Simulation summary

Calculations on Cl at the Se position (ClSe) (site 3 of 3) in In₆GaTe₄Se₃ (space group Cm, #8) (1 in 9) with LDA (remark: doubtful: it includes the strain energy of another functional's geometry) yield a substitution energy of -0.5 eV.

Calculations on Cr at the vanadium position (Cr_V) in a sheet of HfZrVS₆ (1 in 4) with PBEsol+DMFT yield a largest lasting moment of a d shell in the paramagnet of 2.957 μB and a largest instantaneous moment of a d shell of 3.217 μB.

With mBEEF, we obtain for the (101̄0) facet of AgAl₅ (space group P3̄m1, #164) (5.0 Å film) a work function of 4.3 eV.

Calculations on ordered Mg₀.₅Zn₁.₅GeO₄ (space group R3̄m, #166) with PBEsol yield a hole mass (harmonic mean over directions) of 1.211 m_e, a shear modulus (Hill average) of 76.02 GPa, a Young's modulus (Hill average) of 200.3 GPa, a highest zone-centre vibration of the computed cell of 728.2 cm⁻¹, an energy of mixing from Mg2GeO4 and Zn2GeO4 in the Fd-3m structure of -3.634 meV/atom and a Poisson's ratio (Hill average) of 0.317.

Calculations on the (10-10) surface of Sc6IrSb2 (space group P-62m) (13.2 Å film) with r2SCAN yield a density of states within about 0.2 eV of the Fermi level of 1.080 states/eV per atom.

Calculations on ordered Ga₀.₈₇₅Al₀.₁₂₅P₀.₅As₀.₅ (space group P3m1, #156) with HSE06 yield a calculated widest gap near the Fermi level of 1.785 eV and a calculated gap between filled and empty levels of 1.785 eV.

With optB88-vdW, we obtain for the (101) facet of PtTe (space group P4₂/mmc, #131) (3.4 Å film) (remark: doubtful) a density of states within about 0.2 eV of the Fermi level of 0.835 states/eV per atom.

Calculations on LaY₅Sb₆ (space group C2/m, #12) with PET-OMAD-S (machine-learned potential) yield a volume of 29 Å³/atom.